First-principles data

Ca3Ti5O12 in R-3c, no. 167; PBEsol+U, on the structure from r²SCAN+U; electronic dielectric constant 4.34
In5SnSb3Te in P1, no. 1; Boltzmann equation in the hybrid HSE06 (remark: k-mesh untested); κL,max/κL,min at room temperature (HSE06, BTE) 1.02; lattice thermal conductivity along the least conductive direction at room temperature (BTE, HSE06) 5.88 W/m·K; Tr(κph)/3 at room temperature at the HSE06 level 5.94 W/m·K
Co6H in P-31m; r2SCAN meta-GGA; total magnetic moment per atom 1.49 μB/atom
CoInF6 in R-3, no. 148; HSE06 hybrid DFT; computed minimum vertical gap between the valence and conduction bands 4.01 eV; computed Eg^SOC 4.00 eV
Rh7Ir2 in P-3m1, no. 164; vdW-DF-cx; formation energy per atom -0.01 eV/atom
(301)-oriented tetragonal Mo5Si3 surface in I4/mcm, no. 140; r2SCAN meta-GGA; surface energy per unit area 2.64 J m-2
Mg2PbSiP4 in I-4; r2SCAN meta-GGA; calculated density 3.60 g/cc; E_compound − E_competing phases 99 meV atom⁻¹; cohesive energy Ec 3.43 eV/atom
CuHg2AlS4 in I-42m, no. 121, temperature: 300; Boltzmann equation in r²SCAN+rVV10; Tr(κL)/3 at room temperature from DFT (r2SCAN) and the Boltzmann transport equation 0.86 W/m·K; r2SCAN BTE phonon thermal conductivity κph in the direction of poorest heat conduction at room temperature 0.52 W/m·K; ratio of largest to smallest principal lattice thermal conductivity at room temperature from the phonon Boltzmann equation at the r²SCAN level 1.96; r2SCAN+vdW average phonon linewidth-to-frequency ratio at room temperature 5.9 %; off-diagonal share of the phonon thermal conductivity at room temperature (r2SCAN including dispersion interactions) 16.78 %
TlScMo2O8 in P-3m1; r2SCAN meta-GGA; volume per atom 18.1 Å³/atom
tetradymite-type Hf2PTe2; r2SCAN meta-GGA; calculated density 8.32 g/cc; E_compound − E_competing phases -1 meV atom⁻¹; cohesive energy Ec 5.30 eV/atom; N(EF) 0.29 per eV per atom
Ge3P4 in P-43m; r²SCAN's bands fitted to HSE06's (with spin-orbit coupling); Eg used (HSE06+SOC) 0.78 eV
YInTe3 in R3m, no. 160; HSE06 hybrid DFT; computed minimum vertical gap between the valence and conduction bands 1.65 eV; computed Eg^SOC 0.41 eV